Calculations on the bimolecular oxidative-addition reaction between Pt(PF₃)₃(g) and Si₂H₆(g) producing Pt(SiH₃)₂(PF₃)₃(g) with ωB97M-V//ωB97X-D3(BJ) yield a κ_Eck at 100 °C for the highest-lying TS of 1, a κ_Eck at 200 °C for the highest-lying TS of 1, a κ_Eck at 300 °C for the highest-lying TS of 1 and a κ_Eck at 400 °C for the highest-lying TS of 1.
With rev-vdW-DF2, we obtain for the reaction CH3NH2* → CH3* + NH2* on Si-terminated C49-TiSi2(021) (axes a < c < b) (remark: not checked against measurements) a reaction energy with each species adsorbed separately of -1.67 eV.
Calculations on C on Si's site next to a vacancy of Si in 4H-SiC (P63mc) (4H polytype, charge -1, spin 3/2, on the hexagonal site of Si and the quasi-cubic site of Si, about Cs symmetry, nucleus: Si with 4 C at 1.82 to 1.90 Å, 3.79 Å from the atom with the most spin, mean of 2 alike) with PBEsol on HSE06 geometries yield a spin-up minus spin-down electron count in the atom's Voronoi cell of 0.011 electrons.
Calculations on Ca on Al's site in wurtzite AlN (P63mc) (charge -1, atom: N with 3 Al at 1.82 to 1.83 Å and 1 Ca at 2.19 Å, 2.2 Å from the defect) with HSE06 ΔSCF on r²SCAN geometries (remark: such values missed their lab check) yield a N 1s core-level binding energy shift from the defect-free crystal of -1.50 eV.
Calculations on an O atom (of a hydroxyl; neighbours Ga at 1.85 Å (which has 4 O), Ga at 1.99 Å (5 O); H at 0.982 Å; 0.98 Å from the defect) at interstitial H (charge +1; as a hydroxyl; nearest metals Ga at 2.3 Å, Zn at 2.5 Å, Zn at 2.6 Å, Ga at 2.6 Å and Zn at 2.8 Å) in amorphous InGaZnO₄ cooled from the melt at 270 K/ps with HSE06 ΔSCF on r²SCAN geometries (remark: a learned potential made the glass; includes a lasting rearrangement of the glass; without the cell's charged background, about 0.2 eV higher per unit of positive charge) yield an O 1s binding energy relative to the average for oxygen in the defect-free film of 1.65 eV.
Calculations on an In atom (bonded to 6 O at 2.13 to 2.61 Å) in amorphous 3:1:1 indium-gallium-zinc oxide (non-defective cell, melt-quench realization 4) with LAK on r²SCAN geometries (remark: such values missed their lab check, which had only other elements; a learned potential made the glass) yield a C_Q (e²qQ/h) of ¹¹⁵In of 227 MHz.
Calculations on Sb substituting for Si at the (111) coherent twin boundary in Si (Fd3̄m, cubic) (defect charge 0, associated charge carrier included, high-doping limit) with HSE06 on r²SCAN geometries (VASP) (remark: not checked against measurements; the cell has little or no gap) yield an E_seg at the site nearest the fault plane, negative for binding of -0.043 eV.
With r²SCAN+rVV10, we obtain for a Si atom (bonded to 4 F, and to O of the surface) of intact adsorbed SiF4 on Mo(110), with half a layer of O in threefold hollows (2×1) (coverage 0.89 per nm²) (remark: partly dissociated, with a bond stretched by over 18%; at best metastable, as a reacted form is lower) a shortest Si–F bond length of 1.57 Å, a longest Si–F bond length of 1.91 Å, an interatomic distance of the Si-O bond (adsorbate to substrate) of 1.72 Å and a z − z(top heavy atom of the adsorbate-free surface) of 1.8 Å.